According to PBEsol with the coupling to phonons, Sc<sub>2</sub>TcBe (space group Fm-3m) has a Sommerfeld coefficient γ of 11.37 mJ/(mol K²).

At the PBEsol with the coupling to phonons level, Ba<sub>2</sub>Bi (space group I4/mmm) shows a Sommerfeld coefficient γ of 6.99 mJ/(mol K²).

At the PBEsol with the coupling to phonons level, Sr2Rh5B4 (space group Fmmm) shows a Sommerfeld coefficient γ of 18.65 mJ/(mol K²).

At the PBEsol with the coupling to phonons level, LuSbTe (space group P4/nmm) shows a Sommerfeld coefficient γ of 2.91 mJ/(mol K²).